Computed values

α-cristobalite SiO2(101) with 4.9 single silanols per nm², V atom (in C6H13O3V; bonded to 3 O, and to 2 O of the surface) of the adsorbed product of the step O-VO(OiPr)2* + H → O-VO(OiPr)(OCMe2)* + H2 (earlier: VO(OiPr)3 binds at O-H and loses OiPr as iPrOH), coverage 0.61 per nm² / r2SCAN ΔSCF on r2SCAN+rVV10 geometries (remark: its lab check passed, but had no case like this; its calibration, in a metal, may not carry over; the product may have lower forms; about the mean of a spin-split line; less sure for a transition metal in a compound) / core-level V 2p3/2 binding energy (from the vacuum level of the adsorbate-free surface, calibrated to one measured line): 521.24 eV
hydroxylated monoclinic HfO2(-111) with terminal and bridging OH densities of 2.3 and 2.3 nm⁻² respectively, band of the Hf-F stretch of F bonded to Hf and Mo (one mode per cell) at the reacting site after the step O-MoF5* + H2O → O-MoF4(OH)* + HF (earlier: MoF6 binds at O-H and loses F as HF), supercell cross-section 1.3 nm² / GGA-PBEsol (remark: other bonds also changed, which the equation doesn't show; the product may have lower forms) / mean length of the stretching bonds: 2.142 Å